First-principles data

We ran HSE06-D3(BJ)//r2SCAN+rVV10 on the reaction [C6H5FN]* + MoCl5 → Cl* + [C6H5FN]MoCl4 at a full inhibitor layer of FC6H4NH2 (bound by FC6H4NH2 + OH* → C6H5NF* + H2O; 3.6 per nm²) on amorphous Al₂O₃ with 7.2×10¹⁴ OH/cm² (1.11 nm² periodic slab model) (remark: not checked against measurements; from a constrained structure, not a true saddle; one patch of a glass that a learned potential made; the adsorbed precursor is ionized, so this holds only at about one per cell; the constraint may raise the top; the slab has a lower form) and found that its barrier height measured from the adsorbed state is 1.86 eV.

We ran ωB97M-V//r2SCAN+rVV10 on the reaction C6H9* + H2O → BuCCH + OH* at a full inhibitor layer of 1-hexyne (bound by BuCCH + OH* → C6H9* + H2O; 5.0 per nm²) on amorphous HfO2 with 6.7 OH per nm² (1.19 nm² cell) (remark: r2SCAN+rVV10 missed its lab check on layers' densities and losses; one patch of a glass that a learned potential made; other bonds change too; the reference surface relaxed to a lower form) and found that its barrier height measured from the adsorbed state is 1.02 eV, its transition-state energy relative to the separated reactants is 0.10 eV, its E(adsorbed products) − E(separated reactants) is -0.93 eV, its reaction energy between isolated reactants and isolated products is -0.50 eV and its by-product desorption energy is 0.43 eV.

When the reaction C4H10N* → C4H9N + H* at a full inhibitor layer of butylamine (bound by BuNH2 → C4H10N* + ½ H2; 2.5 per nm²) on clean (0001) surface of ruthenium (1.57 nm² periodic slab model) is calculated with r2SCAN+rVV10 (remark: this method missed its lab check on layers' densities and losses), the activation barrier is 0.69 eV, the reaction energy excluding product desorption is -0.05 eV, the reaction energy to the separated products is 1.70 eV and the by-product desorption energy is 1.75 eV.

When the reaction MoOF3* + H2 → MoHF3(OH)* on native W oxide modelled as amorphous WO₃ at an OH density of 4.1 nm⁻², after the reaction O-H* + MoOF₄ → O-MoOF₃* + HF (1.46 nm² periodic slab model) is calculated with HSE06-D3(BJ)//r2SCAN+rVV10 (remark: not checked against measurements; from a constrained structure, not a true saddle; one patch of a glass that a learned potential made; the precursor's own reaction is doubtful), the barrier height measured from the adsorbed state is 2.22 eV and the transition-state energy relative to the separated reactants is 2.20 eV.

When the reaction N-H* + MoOCl4 → N-MoOCl3* + HCl on α-cristobalite SiO₂(101) with a surface NH₂ density of 4.9 nm⁻² (1.63 nm² periodic slab model) is calculated with optB88-vdW//r2SCAN+rVV10 (remark: r2SCAN+rVV10 missed its lab check on barriers; the slab has a lower form; the surface is metastable, as it has a lower form), the barrier height measured from the adsorbed state is 0.76 eV and the transition-state energy relative to the separated reactants is -0.57 eV.

When the reaction C3H7O* → C3H7* + O* at a full inhibitor layer of isopropanol (bound by iPrOH → C3H7O* + ½ H2; 4.0 per nm²) on bare W(110) (1.48 nm² cell) is calculated with r2SCAN+rVV10 (remark: this method missed its lab check on layers' densities and losses; a higher saddle may lie on the way; an unconfirmed saddle; its electronic state is in doubt), the activation barrier is 0.58 eV.

We ran r2SCAN+rVV10 on the reaction C4H7O* → C3H7* + CO* at a full inhibitor layer of butanal (bound by butanal → C4H7O* + ½ H2; 6.1 per nm²) on clean (0001) surface of cobalt (1.47 nm² periodic slab model) (remark: this method missed its lab check on layers' densities and losses) and found that its activation barrier is 1.20 eV.

We ran RPBE//r2SCAN+rVV10 on the reaction Hf(OiPr)4 → Hf(OiPr)3* + OiPr* (Hf(OiPr)4 = tetraisopropoxohafnium) on bare Pt(111) (1.67 nm² cell) (remark: r2SCAN+rVV10 missed its lab check on barriers; its electronic state is in doubt; the saddle may be that of another motion) and found that its barrier height measured from the adsorbed state is 0.62 eV and its transition-state energy relative to the separated reactants is 1.75 eV.

We ran RPBE//r2SCAN+rVV10 on the reaction 2 CH3SO3* → C2H6SO3* + SO3* at a full inhibitor layer of methanesulfonic acid (bound by MeSO3H → CH3SO3* + ½ H2; 5.6 per nm²) on TiN(100) (clean surface) (1.78 nm² periodic slab model) (remark: r2SCAN+rVV10 missed its lab check on layers' densities and losses) and found that its activation barrier is 2.80 eV.

When the reaction HfCp(OMe)3 → Hf(C5H5)(OMe)2* + OMe* (HfCp(OMe)3 = (cyclopentadienyl)trimethoxohafnium) on clean (001) surface of C54-TiSi₂ (1.57 nm² periodic slab model) is calculated with optB88-vdW//r2SCAN+rVV10 (remark: r2SCAN+rVV10 missed its lab check on barriers; other bonds change too; the slab has a lower form), the barrier height measured from the adsorbed state is 0.43 eV and the transition-state energy relative to the separated reactants is -2.97 eV.

We ran rev-vdW-DF2//r2SCAN+rVV10 on the reaction O-H* + Ru(C6H6)(chd) → O-Ru(C6H6)(chd·H)* (Ru(C6H6)(chd) = (benzene)(1,3-cyclohexadiene)ruthenium) on β-Si₃N₄(0001) with 6.0 OH/nm² and 6.0 NH/nm² (1.50 nm² periodic slab model) (remark: r2SCAN+rVV10 missed its lab check on barriers; a lower path may exist; the saddle may be that of another motion; the slab has a lower form) and found that its barrier height measured from the adsorbed state is 0.78 eV and its transition-state energy relative to the separated reactants is 0.16 eV.

We ran r2SCAN+rVV10 on the reaction O-H* + Ru(PhEt)(Et-chd) → O-Ru(PhEt)(Et-chd·H)* (Ru(PhEt)(Et-chd) = (1-ethyl-1,4-cyclohexadiene)(ethylbenzene)ruthenium) on amorphous MoO₃ with 4.1 OH/nm² (model of the native oxide on Mo) (1.46 nm² periodic slab model) (remark: this method missed its lab check on barriers; a lower path may exist; from a constrained structure, not a true saddle; one patch of a glass that a learned potential made) and found that its barrier height measured from the adsorbed state is 2.04 eV and its transition-state energy relative to the separated reactants is -0.29 eV.